With r2SCAN meta-GGA, we obtain for Os4NiHf5 [#123] a magnetization M of 0.0 μB per atom.
Calculations on Cd2Mg2YLu3 [#115] with r2SCAN meta-GGA yield a magnetization M of 0.0 μB per atom.
Calculations on NpFeSr2O6 [#14] with r2SCAN+U yield a magnetization M of 0.5 μB per atom.
With vdW-DF-cx, we obtain for InLiP2Se6 [#5] a magnetization M of 0.0 μB per atom.
Calculations on BaMo3Se3 [P63/m] with r2SCAN meta-GGA yield a magnetization M of 0.0 μB per atom.
With DFT (PBE), we obtain for RuCo2ScB2 [#65] a magnetization M of 0.0 μB per atom.
With r2SCAN+U, we obtain for Sr2BiFeO6 [R32] a magnetization M of 0.0 μB per atom.
With r2SCAN meta-GGA, we obtain for Mo3Ca2O8 [#160] a magnetization M of 0.0 μB per atom.